compound	symmetry	method	result
Ag2CuAsO4	P1, #1	r2SCAN meta-GGA	electron effective mass at 28° from the normal to the ac plane 0.49 m₀; effective mass mn* for electrons 23° away from the a axis 1.2 m₀; effective electron mass at 27° to the c direction 2.6 m₀
Sb2AsP	Cm, #8	r2SCAN+rVV10	hole effective mass along [001] 0.11 m₀; b-axis hole effective mass 0.16 m₀; hole effective mass perpendicular to the bc plane 2.7 m₀
CdBr2·2H2O	C2/m	r2SCAN+rVV10	electron effective mass along a direction 28° from [101] 0.28 m₀; electron effective mass along a direction 8° from [10−1] 0.31 m₀; electron mass parallel to the b-axis 0.45 m₀
Sc2AgGa2	P4/mbm, #127	r2SCAN meta-GGA	unscreened Drude plasma frequency ħω_p 3.67 eV; minimum principal-axis bare plasma energy ħω_p,min 3.43 eV; lowest plasmon energy 13.46 eV; plasmonic FOM (−Re ε/Im ε) at 633 nm 0.08; solar energy absorption of an opaque layer 43 %; VLT (10 nm film) 29 %
Co2PdSe6	C2/m, #12	r2SCAN+rVV10	absorptive part of the interband relative permittivity at 3 eV 11; absorptive part of the interband relative permittivity at 5 eV 4.9
UNp2TaN4	P2/m, #10	r2SCAN meta-GGA	calculated band gap 0.0 eV
K3La3HfSe8	R-3m, #166	r2SCAN+rVV10	atomic volume 32 A^3/atom
Ba2AuHfSe5	Cmc21, #36	r2SCAN+rVV10	single-crystal elastic constant C44 11.4 GPa; single-crystal elastic constant C55 34.8 GPa; single-crystal elastic constant C66 28.0 GPa
Mn4Pd5Pt	C2/m, #12	r2SCAN meta-GGA	single-crystal elastic constant C46 6.8 GPa
C10H7O5W	P-1, #2	r2SCAN+rVV10 shifted to the HSE06 gap	static refractive index n(0) 2.01; high-frequency dielectric constant ε∞ 4.06; n at 589 nm 2.13; optical anisotropy Δn in the long-wavelength limit 0.168; double refraction for 589 nm light 0.265; Abbe number 8.5
Li2BaPtCl8	P-1, #2	r2SCAN+rVV10	lithium electric field gradient (Vzz) 0.122 ×10²¹ V/m²; EFG asymmetry (Li) 0.56; Li NQCC (absolute value) 0.118 MHz; highest NQR transition frequency for Li 0.062 MHz; barium electric field gradient (Vzz) -12.6 ×10²¹ V/m²; EFG asymmetry (Ba) 0.31
Ba5Cd2Sb5F	Cmcm, #63	r2SCAN+rVV10	interband transition threshold 0.98 eV; solar energy absorption of an opaque layer 64 %; VLT (10 nm film) 37 %; width of the hyperbolic frequency range 0.00 eV; average interband ε₂ between 800 and 2500 nm 1.2
Ba5P8	C2/m, #12	r2SCAN+rVV10	G 24.3 GPa; E-modulus 61.4 GPa; ν 0.26; calculated density 4.04 g/cm³; bulk modulus 43.1 GPa; universal elastic anisotropy index 0.42
C13H14N2O4	P21, #4	r2SCAN+rVV10 shifted to the HSE06 gap	static refractive index n(0) 1.74; high-frequency dielectric constant ε∞ 3.03; n at 589 nm 1.78; optical anisotropy Δn in the long-wavelength limit 0.301; double refraction for 589 nm light 0.352; Abbe number 23
ZrMn2C2	P-3m1, #164	r2SCAN meta-GGA	N(EF) 0.37 per eV per atom
Cu12Sb4S13	I-43m	r2SCAN meta-GGA	net spin magnetic moment including spin–orbit interaction 1.86 μB per formula unit
NiPd4Pt2	Cmmm, #65	r2SCAN meta-GGA	σ_abs/V for a small spherical nanoparticle in water at λ = 400–700 nm 13 μm²/μm³; σ_abs/V for a small spherical nanoparticle in water at λ = 700–1350 nm 2.3 μm²/μm³
Sc2ZnAl3	Pmm2	r2SCAN meta-GGA	zinc electric field gradient (Vzz) 4.85 ×10²¹ V/m²; EFG asymmetry (Zn) 0.14; Zn NQCC (absolute value) 14.3 MHz; highest NQR transition frequency for Zn 4.28 MHz
Ti3CoAl2C	Fd-3m, #227	r2SCAN meta-GGA	Drude plasma frequency 1.62 eV; √⟨v_F²⟩ 1.12 ×10⁵ m/s; product of resistivity and mean free path 24.1 ×10⁻¹⁶ Ω m²
Mo2GeB	P63/mmc, #194	r2SCAN meta-GGA	atomic volume 14 A^3/atom
Y3Ir2	P-3m1, #164	r2SCAN meta-GGA	absorptive part of the interband relative permittivity at 3 eV 11; absorptive part of the interband relative permittivity at 5 eV 9.4
La3RhPd2InSn2	Amm2, #38	r2SCAN meta-GGA	5s-projected electron count per Sn site in the occupied bands 1.3; occupied Sn 5s band center relative to the Fermi level -7.46 eV; 5p-projected electron count per Sn site in the occupied bands 2.7; occupied Sn 5p band center relative to the Fermi level -2.44 eV
La3PdGa5O14	P321	r2SCAN shifted to the HSE06 gap	static refractive index n(0) 1.99; high-frequency dielectric constant ε∞ 3.96; n at 589 nm 2.04; optical anisotropy Δn in the long-wavelength limit 0.056; double refraction for 589 nm light 0.064; Abbe number 26
C6H14N4O2	C2/c, #15	r2SCAN+rVV10	2p-projected electron count per C site in the occupied bands 2.6; centre of gravity of the occupied C 2p states with respect to the top of the valence band -5.12 eV; 1s-projected electron count per H site in the occupied bands 0.6; centre of gravity of the occupied H 1s states with respect to the top of the valence band -5.92 eV; 2p-projected electron count per O site in the occupied bands 4.8; centre of gravity of the occupied O 2p states with respect to the top of the valence band -2.86 eV
LaYTi2O6	Pmc21, #26	r2SCAN+U	magnetization M 0.0 Bohr magnetons per atom
ordered Ba0.8Sr0.2FeO3	P4/mmm, #123	r2SCAN+U	resistivity × MFP, worst axis 56.9 ×10⁻¹⁶ Ω m²; degree of spin polarization of the current 100 %
NaRhBi	P4/nmm, #129	r2SCAN meta-GGA	real dielectric function ε1(633 nm) 1.5; Im(ε) at 633 nm 14
C15H16FeO2	P21, #4	r2SCAN+rVV10	energy above the ground-state hull 181 meV per atom; cohesive energy per atom 4.95 eV per atom; calculated density 1.60 g/cm³
Ru4Al3B2	P4/mmm, #123	r2SCAN meta-GGA	reflectance at a wavelength of 450 nm 42 %; reflectance at a wavelength of 550 nm 42 %; reflectance at a wavelength of 633 nm 45 %; reflectance at a wavelength of 650 nm 46 %
TaCoSi	P21/m, #11	r2SCAN meta-GGA	ΔHf -0.6 eV per atom
Sn4(C2O4)(PO4)2	P21/c, #14	r2SCAN meta-GGA	energy separation between the two highest valence bands 0.00 eV
Sn2Si2O7	P-1	r2SCAN+SOC	VB spin splitting 0.00 meV; spin-splitting coefficient αVB 0.00 eV Å; CB spin splitting 0.00 meV; spin-splitting parameter α of the conduction band 0.00 eV Å